DFT results

Task: estimate the r²SCAN result for trigonal HgZnSTe (P3m1).
Answer: formation energy -0.40 eV per atom

Task: estimate the GGA-PBEsol result for cubic Sr$_{3}$AsSb (Pm$\bar{3}$m) (at 2 GPa).
Answer: volume 36.1 Å³ per atom

Q: What does PBE+D4 give for InSb (+2% biaxial strain in the (111) plane, other dimensions held)?
A: The lowest optical phonon at the zone centre (negative if imaginary) is 166.3 cm⁻¹.

Task: estimate the HSE result for orthorhombic ScB$_{2}$N$_{3}$ (Amm2) (on the lattice of AlB2N3).
Answer: computed band gap 1.71 eV

Task: estimate the GGA-PBEsol result for Zr6FeTeS (P-6).
Answer: density of states within about 0.2 eV of the Fermi level 0.847 states/eV per atom

Q: What does GGA-PBE give for a sheet of CdBi$_{2}$SnS$_{6}$?
A: The computed band gap is 0.98 eV.

Q: What does LDA give for rhombohedral BiPSTe$_{2}$ (R3m)?
A: The shear modulus (Hill average) is 25.63 GPa, the Young's modulus (Hill average) is 63.91 GPa, the elastic constant C11 is 100.1 GPa, the elastic constant C12 is 27.53 GPa, the elastic constant C13 is 26.35 GPa and the elastic constant C33 is 45.45 GPa.

Q: What does GGA-PBEsol give for rock-salt RbH (Fm$\bar{3}$m)?
A: The density is 2.760 g/cm³, the mean distance to the nearest neighbour is 2.963 Å, the lattice constant a is 5.926 Å and the mean distance from the Rb site to its 6 nearest neighbours is 2.963 Å.
When it is measured, the density is 2.6 g/cm³ (cubic, 298 K) and a = 6.049 Å (B1).